Compound	Space group	Theory	Electron vd,max [10⁷ cm/s]	Field required for 90% of maximum electron velocity [kV/cm]	Electron drift mobility in the field direction from Monte Carlo simulation [cm² V⁻¹ s⁻¹]	Electron ⟨E⟩ at 100 kV/cm [eV]	Mean electron velocity over the first 50 nm of travel (E = 100 kV/cm) [10⁷ cm/s]	Electron drift velocity at 100 kV/cm [10⁷ cm/s]
tetragonal BeCdSi2As4	No. 82	ensemble Monte Carlo (on r²SCAN's valleys corrected by HSE06)	0.702	41	360	0.154	0.80	0.69